Computed values

[r²SCAN+rVV10] monoclinic TaNiSe2 in P21/c, no. 14: absolute value of the nuclear quadrupole coupling constant of tantalum = 1683 MHz, frequency of the uppermost Ta NQR line = 354 MHz
[r²SCAN] orthorhombic CrPdPt4 in Pmmm, no. 47: absolute value of the nuclear quadrupole coupling constant of palladium = 31.6 MHz, frequency of the uppermost Pd NQR line = 8.66 MHz
[r²SCAN] ScHf2InN in P4/mmm: absolute value of the nuclear quadrupole coupling constant of hafnium = 3484 MHz, frequency of the uppermost Hf NQR line = 737 MHz, EFG tensor eigenvalue Vzz for In = -0.17 ×10²¹ V/m², electric field gradient asymmetry η at the indium nucleus = 0.00, absolute value of the nuclear quadrupole coupling constant of indium = 3.21 MHz, frequency of the uppermost In NQR line = 0.535 MHz
[r²SCAN] Zn2In2Ga3 in C2/m: absolute value of the nuclear quadrupole coupling constant of indium = 129 MHz, frequency of the uppermost In NQR line = 20.9 MHz
[r²SCAN] tetragonal Na5CuO4 in P4/nmm, no. 129: absolute value of the nuclear quadrupole coupling constant of oxygen = 7.62 MHz, frequency of the uppermost O NQR line = 2.21 MHz
[r²SCAN+rVV10] triclinic C19H14IN in P-1, no. 2: absolute value of the nuclear quadrupole coupling constant of iodine = 1787 MHz, frequency of the uppermost I NQR line = 534 MHz
[r²SCAN] TaGaAl2 in I4/mmm: absolute value of the nuclear quadrupole coupling constant of gallium = 52.9 MHz, frequency of the uppermost Ga NQR line = 26.5 MHz, EFG tensor eigenvalue Vzz for Al = -0.44 ×10²¹ V/m², electric field gradient asymmetry η at the aluminum nucleus = 0.00, absolute value of the nuclear quadrupole coupling constant of aluminum = 1.56 MHz, frequency of the uppermost Al NQR line = 0.467 MHz
[r²SCAN+rVV10] monoclinic CsRb2BP2 in C2/c, no. 15: absolute value of the nuclear quadrupole coupling constant of rubidium = 10.4 MHz, frequency of the uppermost Rb NQR line = 5.25 MHz, EFG tensor eigenvalue Vzz for B = -2.90 ×10²¹ V/m², electric field gradient asymmetry η at the boron nucleus = 0.02, absolute value of the nuclear quadrupole coupling constant of boron = 2.84 MHz, frequency of the uppermost B NQR line = 1.42 MHz